DFT results

With HSE12, we obtain for a Mg-for-Zn substitution (Mg_Zn) (site 1 of 2) in tetragonal Zn₅AgAu₈ (space group I4̄, tetragonal) (1-in-10 replacement) a density of states N(E) averaged over approximately E_F ± 0.4 eV of 0.226 states/eV per atom.

Calculations on a neutral Ga antisite on the Zr site (Ga_Zr) (9-fold site) in monoclinic Ga₃Cu₂Zr₂ (space group P2₁/m, monoclinic) (calculated in a cell of 28 atoms) with r2SCAN+D3(BJ)-ATM yield a density of states N(E) averaged over approximately E_F ± 0.4 eV of 0.367 states/eV per atom.

Calculations on a neutral Te vacancy (V_Te) in tetragonal Ti₄BTe₂ (space group I4/m, tetragonal) (calculated in a cell of 28 atoms) with r2SCAN+SOC (remark: doubtful: the average over energy may be far from the value at the Fermi level itself, and can even change the other way) yield a density of states N(E) averaged over approximately E_F ± 0.4 eV of 0.825 states/eV per atom.

With rVV10, we obtain for a neutral Te vacancy (V_Te) (site 2 of 7) in monoclinic ordered Hf₀.₂₅Zr₀.₇₅Se₀.₂₅Te₁.₇₅ (space group Pm, monoclinic) (calculated in a cell of 24 atoms) a density of states N(E) averaged over approximately E_F ± 0.4 eV of 0.521 states/eV per atom.

Calculations on a neutral Ni vacancy (V_Ni) in tetragonal NiCoLa₂N (space group P4/mmm, tetragonal) (calculated in a cell of 30 atoms) with DFT-PBEsol yield a density of states N(E) averaged over approximately E_F ± 0.4 eV of 0.668 states/eV per atom.

Calculations on a neutral interstitial O atom (Oᵢ) in tetragonal Au₂Nb₅ (space group I4/mmm, tetragonal) (calculated in a cell of 35 atoms) with HSE12 yield a density of states N(E) averaged over approximately E_F ± 0.4 eV of 0.569 states/eV per atom.

With vdW-DF3-opt1, we obtain for a Pd-for-Cu substitution (Pd_Cu) in tetragonal Al₂CuNb (space group P4/mmm, tetragonal) (1-in-8 replacement) a density of states N(E) averaged over approximately E_F ± 0.4 eV of 0.317 states/eV per atom.

Calculations on rhombohedral CuY₈Te₄Se₃ (space group R3̄m, rhombohedral) with r2SCAN+SOC yield a density of states N(E) averaged over approximately E_F ± 0.4 eV of 0.441 states/eV per atom.

With DFT (LDA), we obtain for a neutral Nb antisite on the Ag site (Nb_Ag) in rhombohedral AlAgMo₃Nb₃ (space group R3, rhombohedral) (calculated in a cell of 32 atoms) a density of states N(E) averaged over approximately E_F ± 0.4 eV of 1.010 states/eV per atom.

With DFT-HSE06, we obtain for YRh3Cu2 (space group P6/mmm) a density of states N(E) averaged over approximately E_F ± 0.4 eV of 0.647 states/eV per atom.

With rVV10, we obtain for monoclinic ordered Hf₀.₅Ti₀.₅Se₁.₂₅Te₀.₇₅ (space group Pm, monoclinic) a density of states N(E) averaged over approximately E_F ± 0.4 eV of 0.411 states/eV per atom.

Calculations on tetragonal In₄CuMg (space group I4/mcm, tetragonal) with r2SCAN+rVV10 yield a density of states N(E) averaged over approximately E_F ± 0.4 eV of 0.270 states/eV per atom.